Simulation summary

Task: estimate the r2SCAN result for Ti2Ni5Pt in Pbam.
Answer: states at the Fermi level 0.18 per eV per atom